{"formula": "interstitial H near the interface of Hf₀.₅Zr₀.₅O₂/SiO₂ on Si(001)", "case": "1.3 Å into the amorphous SiO2 from interface 1, the upper (001) face of Si against SiO2, bonded to 1 Si at charge +1, bonded to 1 Si at charge -1", "xc": "HSE06 hybrid DFT", "remark": "one site in one model; shallow levels aren't counted; its rebonding leaves an atom further out short of a bond; its depth differs with its charge", "stable charge with the Fermi level at the VBM of Si [e]": 1, "stable charge with the Fermi level at the CBM of Si [e]": -1}
{"formula": "N-for-Si substitution near the Si₃N₄/Si(001) interface", "case": "4.3 Å into the Si from interface 1", "xc": "r2SCAN meta-GGA", "remark": "one site in one model; shallow levels aren't counted", "stable charge with the Fermi level at the VBM of Si [e]": 1, "stable charge with the Fermi level at the CBM of Si [e]": -1}
{"formula": "near-interface hydrogen interstitial in SiO₂/Si(001) model 2", "case": "3.9 Å into the amorphous SiO2 from interface 1, bonded to 1 H at charge +1, bonded to 1 H at charge -1", "xc": "TASK", "remark": "one site in one model; shallow levels aren't counted; its rebonding leaves an atom further out short of a bond; the defect moves or rebonds away from this site", "stable charge with the Fermi level at the VBM of Si [e]": 0.00, "stable charge with the Fermi level at the CBM of Si [e]": -1}
{"formula": "interstitial hydrogen near the HfO₂/Si(001) heterointerface", "case": "0.1 Å into the amorphous HfO2 from interface 2, the lower (001) face of Si against HfO2, bonded to 1 O at charge +1, bonded to 1 H at charge -1", "xc": "r2SCAN meta-GGA", "remark": "one site in one model; shallow levels aren't counted; the defect moves or rebonds away from this site; its depth differs with its charge", "stable charge with the Fermi level at the VBM of Si [e]": 1, "stable charge with the Fermi level at the CBM of Si [e]": -1}
{"formula": "(V_O + H) complex near the interface of a HfO₂/SiO₂ stack on a Si(001) substrate (model 2)", "case": "2.6 Å into the amorphous SiO2 from interface 1, the upper (001) face of Si against SiO2", "xc": "TASK", "remark": "one site in one model; shallow levels aren't counted", "stable charge with the Fermi level at the VBM of Si [e]": 1, "stable charge with the Fermi level at the CBM of Si [e]": -1}
{"formula": "interstitial Si near the interface of Si4O5N2 on Si(001)", "case": "1.6 Å into the Si from interface 1, bonded to 5 Si at charge +2, bonded to 4 Si at charge -1", "xc": "HISS", "remark": "one site in one model; shallow levels aren't counted; the defect moves or rebonds away from this site; its depth differs with its charge", "stable charge with the Fermi level at the VBM of Si [e]": 2, "stable charge with the Fermi level at the CBM of Si [e]": 0.00}
{"formula": "vacant N site near the junction of Si₂N₂O with the (001) surface of Si", "case": "0.2 Å into the Si from interface 1, at a site bonded to 3 Si", "xc": "HISS", "remark": "one site in one model; shallow levels aren't counted; the defect moves or rebonds away from this site", "stable charge with the Fermi level at the VBM of Si [e]": 1, "stable charge with the Fermi level at the CBM of Si [e]": -1}
{"formula": "O vacancy with 2 N in place of 2 O beside it near the interface of Al2O3 on Si(001)", "case": "0.2 Å into the amorphous Al2O3 from interface 1, the upper (001) face of Si against Al2O3", "xc": "r2SCAN meta-GGA", "remark": "one site in one model; shallow levels aren't counted; includes a wider rearrangement of the stack; its rebonding leaves an atom further out short of a bond", "stable charge with the Fermi level at the VBM of Si [e]": 1, "stable charge with the Fermi level at the CBM of Si [e]": -2}
{"formula": "O vacancy near the interface of ZrO₂/SiO₂ on Si(001)", "case": "0.8 Å into the amorphous SiO2 from interface 3, the second interface of SiO2 with ZrO2, at a site bonded to 1 Si + 2 Zr", "xc": "HSE06 hybrid DFT", "remark": "one site in one model; shallow levels aren't counted; a nearby site is lower; a lower state of another sort isn't counted", "stable charge with the Fermi level at the VBM of Si [e]": 2, "stable charge with the Fermi level at the CBM of Si [e]": 0.00}